Simulation summary

Within optPBE-vdW, a neutral N interstitial in Rh3Cu5 (R-3m, #166) (32-atom cell) is found to have a near-Fermi-level density of states (DOS, window half-width ≈ 0.4 eV) of 0.788 states/eV per atom.

Ti4AuGa3 (P4/mmm, #123) was studied in r2SCAN+SOC, where its near-Fermi-level density of states (DOS, window half-width ≈ 0.4 eV) equals 0.724 states/eV per atom.

WMoTe4 (Pmn2_1, #31) was studied in DFT-LDA, where its near-Fermi-level density of states (DOS, window half-width ≈ 0.4 eV) equals 0.322 states/eV per atom.

Within r2SCAN+D3(BJ)-ATM, TiAg2Al9 (P4/mmm, #123) is found to have a near-Fermi-level density of states (DOS, window half-width ≈ 0.4 eV) of 0.388 states/eV per atom.

A Mg atom occupying an Ir lattice site (site 1 of 2) in FeIr3 (P4/mmm, #123) (1 in 24) was studied in r²SCAN, where its near-Fermi-level density of states (DOS, window half-width ≈ 0.4 eV) equals 0.883 states/eV per atom, its net magnetic moment of the simulation cell (spin only) equals 0.001 μB and its largest atomic spin magnetic moment equals 3.097 μB.

A B atom occupying a N lattice site in Co3CuN (Pm-3m, #221) (1 in 8) was studied in GGA-PBEsol, where its near-Fermi-level density of states (DOS, window half-width ≈ 0.4 eV) equals 1.098 states/eV per atom, its spin polarization around the Fermi energy equals -53.95 %, its net magnetic moment of the simulation cell (spin only) equals 30.88 μB and its largest atomic spin magnetic moment equals 1.331 μB.

V5Au (Cmmm, #65) was studied in HSE, where its near-Fermi-level density of states (DOS, window half-width ≈ 0.4 eV) equals 0.618 states/eV per atom.

Within r²SCAN, a neutral vacant Mn site in ZrVMn4 (F-43m, #216) (24-atom cell) (remark: doubtful) is found to have a near-Fermi-level density of states (DOS, window half-width ≈ 0.4 eV) of 0.911 states/eV per atom, a spin polarization around the Fermi energy of -3.88 %, a net magnetic moment of the simulation cell (spin only) of 23.19 μB and a largest atomic spin magnetic moment of 3.087 μB.